r2SCAN molecular dynamics predicts that one impact of a neutral 25 eV Xe atom on amorphous SiO<sub>2</sub> slab bearing 1.4 free OH groups per square nanometer (projectile launched perpendicular to the surface, aimed to miss oxygen 0.6 Å deep by 0.34 Å and silicon 1.2 Å deep by 1.46 Å, 0 K substrate, depths taken from the highest host atom, negative above it) (remark: the total energy wasn't well conserved; one trajectory, not a mean; a learned potential made the glass) has a kinetic energy of the slab (at 1.3 fs) of 0.00 eV, a kinetic energy of the slab (at 11.8 fs) of 0.01 eV, a kinetic energy of the slab (at 22.3 fs) of 0.07 eV, a kinetic energy of the slab (at 34.3 fs) of 1.66 eV, a kinetic energy of the slab (at 37.3 fs) of 2.67 eV and a kinetic energy of the slab (at 47.8 fs) of 4.98 eV.